orthorhombic Pb4SSeTe2 [Pmmm] by PET-OMAD-S (machine-learned potential) → mean atomic volume 30.5 Å3/atom
YLuW2N6 [C2/c] by optPBE-vdW (remark: doubtful: it includes the strain energy of another functional's geometry) → E$_{form}$ -1.13 eV/atom
GaInTe$_{3}$ [Cc], (010) facet, 19.2 Å film by r2SCAN+SOC → ionisation energy 5.35 eV
Zn$_{2}$CdRb$_{2}$S$_{4}$ [C2/m], (010) facet, 7.7 Å film by DFT-PBEsol → conduction band minimum below the vacuum level 3.15 eV
PtPd$_{3}$Co$_{4}$ [Cm] by PBEsol+DMFT → calculated energy gap 0.00 eV
Cu2InAlS2Se2 [C2], As substituting for Se, 1 in 10 by HSE12s → calculated largest gap near E$_{F}$ 1.068 eV, calculated energy of the lowest unoccupied state relative to the highest occupied state 0.511 eV, total magnetization of the cell 1 Bohr magnetons, maximum local spin moment 0.223 Bohr magnetons
Co$_{4}$Zr$_{3}$Ge$_{4}$ [C2/m] by MS0 → near-Fermi-level density of states (DOS, window half-width ≈ 0.4 eV) 0.603 states/eV per atom
GaCu$_{3}$Au$_{3}$ [P6$_{3}$/m] by DFT-PBEsol → lowest q = 0 optical phonon frequency ν$_{opt}$ (minus sign if imaginary) 55.01 1/cm
Cu$_{5}$Pt$_{3}$Ni$_{3}$W [Cm] by EAM (force field) (remark: doubtful: it relaxed to a cell whose proportions differ from the given one's by over 8%) → transverse acoustic velocity v$_{T}$ in polycrystalline form 1.684 km s⁻¹, Debye characteristic temperature from elastic data 245.3 K
hexagonal GeSb4Te7 [P-3m1], Rh substituting for Sb (site 1 of 2), 1 in 12 by DFT-HSE06 (remark: doubtful: it includes the strain energy of another functional's geometry) → energy of substitution -0.73 eV
ordered InP$_{0.8}$Sb$_{0.2}$ [Cm], (010) facet, 8.5 Å film by SevenNet-0 (machine-learned potential) → surface energy per unit area 0.43 J/m²
Sr$_{2}$SeBr$_{2}$ [R$\bar{3}$m], freestanding sheet, 3 layers by HSE12 → calculated energy gap 4.75 eV
Y$_{4}$LaAs$_{5}$ [C2/m], (110) facet, 7.8 Å film by MACE-MPA-0 (machine-learned potential) → surface energy per unit area 1.38 J/m²
BeLiN [P2$_{1}$/c], (001) facet, 9.4 Å film by HISS → ionisation energy 6.07 eV
MnCa$_{2}$Br$_{6}$ [C2/m], freestanding sheet, 1 layer by SCAN → conduction band minimum below the vacuum level 3.76 eV
GaZn$_{2}$Y$_{9}$ [Cmmm] by DFT-r2SCAN → near-Fermi-level density of states (DOS, window half-width ≈ 0.4 eV) 1.167 states/eV per atom, shear modulus (VRH average) 27.96 GPa, VRH Young's modulus 69.96 GPa, mixing energy relative to Y$_{3}$Zn and Y$_{3}$Ga in the P4/mmm structure -3.970 meV per atom, polycrystalline Poisson's ratio ν (Hill average) 0.251, polycrystalline longitudinal sound velocity 4.151 km s⁻¹
NiCo$_{3}$Pd$_{2}$Ir$_{2}$Si$_{4}$ [Fmm2] by PBEsol+SOC (remark: doubtful: it includes the strain energy of another functional's geometry) → mixing energy relative to IrPdNi$_{2}$Si$_{2}$ and IrPdCo$_{2}$Si$_{2}$ in the P4mm structure -1.618 meV per atom
ZnZr$_{8}$N$_{4}$ [P$\bar{1}$], neutral Zn$_{\mathrm{i}}$ center, 26-atom cell, from the pure elements by DFT-PBEsol (remark: doubtful: it relaxed to a cell whose proportions differ from the given one's by over 8%) → E$_{form}$ 1.18 eV
GaCuZr$_{4}$ [I422], neutral Zr$_{\mathrm{Ga}}$ center, 24-atom cell by DFT-PBEsol → near-Fermi-level density of states (DOS, window half-width ≈ 0.4 eV) 1.000 states/eV per atom
Ir$_{3}$W, thin film exposing the (100) face, about 9 Å thick ({0001} on the underlying hexagonal axes), with Rh for the outermost Ir by DFT-PBEsol → vacuum work function 5.20 eV
titanite-type CaGe2O5 [C2/c], Co substituting for Ge (6-fold site), 1 in 8 by r2SCAN+rVV10 → total magnetization of the cell 5 Bohr magnetons, maximum local spin moment 3.253 Bohr magnetons
NiPdCo [C2/m], (100) facet, 15.9 Å film by HISS → near-Fermi-level density of states (DOS, window half-width ≈ 0.2 eV) 0.258 states/eV per atom, spin polarisation near the Fermi level -18.01 %, maximum local spin moment 2.342 Bohr magnetons
Cu3SbSe4 [P-43m], P substituting for Se, 1 in 16 by DFT-PBEsol → near-Fermi-level density of states (DOS, window half-width ≈ 0.4 eV) 0.456 states/eV per atom
H$_{2}$HgNCl [Pmma], neutral N$_{\mathrm{i}}$ center, 40-atom cell, from the pure elements by r2SCAN+D3(BJ) (remark: doubtful: it includes the strain energy of another functional's geometry) → E$_{form}$ 2.37 eV